Calculated properties

monoclinic HfO2(-111) hydroxylated to 2.3 terminal OH/nm² and 2.3 bridging OH/nm², reaction O-H* + BCl3 → O-BCl2* + HCl (first ligand exchange), 1.31 nm² cell
functional: HSE06-D3(BJ)//r2SCAN+rVV10
remark: r2SCAN+rVV10 missed its lab check on barriers; a higher saddle may lie on the way; the saddle may be that of another motion
TS energy relative to isolated reactants: -1.63 eV
reverse activation barrier from an intermediate: 0.36 eV

B/P co-doped amorphous silica (3 B and 2 P per 14 Si, Si28B6P4O75 supercell), reaction B-O + H2S → B-SH + H-O of one molecule with one B-O bond, at one 1.37 Å bond picked for a low transition state, with the attacked B bonded to 3 O, and the leaving O to 1 B and 1 Si at an angle of 118° to the bond
functional: PBE0-D3(BJ) on r2SCAN+rVV10 geometries
remark: barely checked against measurements; the glass is a bond-switching model; probably about 0.2 eV too low, to judge by coupled cluster on molecules; the attacked bond doesn't fully break; a higher saddle may lie on the way
TS energy (relative to the isolated molecule and bare glass): 1.00 eV
barrier to reaction from the molecule's energetically most favourable state beside the bond: 1.51 eV

amorphous phase of Si2N2O, reaction Si-N + CH3OH → Si-OCH3 + H-N of one molecule with one Si-N bond, lowest found in a search over such bonds
functional: rev-vdW-DF2 on r2SCAN+rVV10 geometries
remark: barely checked against measurements; a learned potential made the glass; probably about 0.2 eV too low, to judge by coupled cluster on molecules; the attacked bond doesn't fully break
TS energy (relative to the isolated molecule and bare glass): 0.96 eV

amorphous ZnSnO3, reaction Zn-O + H2O → Zn-OH + H-O of one molecule with one Zn-O bond, lowest found in a search over such bonds
functional: PBE0-D3(BJ) on r2SCAN+rVV10 geometries
remark: barely checked against measurements; a learned potential made the glass; probably about 0.2 eV too low, to judge by coupled cluster on molecules; the search is unsure in glasses with a metal; includes a lasting rearrangement of the glass
TS energy (relative to the isolated molecule and bare glass): 0.04 eV